Computed values

Q: What does r2SCAN+rVV10 give for a Cl atom (bonded to 3 W of the surface) of the adsorbed product of the step MoO2Cl2 → MoO2Cl* + Cl* on half-monolayer (2×1) phase of O in triply coordinated sites on W(110) (adsorbate coverage of 0.88 per nm²) (remark: the product may have lower forms)?
A: The closest Cl–W contact distance to the surface is 2.49 Å, the Cl-W bond length to surface (max) is 2.63 Å and the Δz above the uppermost heavy atom of the adsorbate-free surface is 0.8 Å.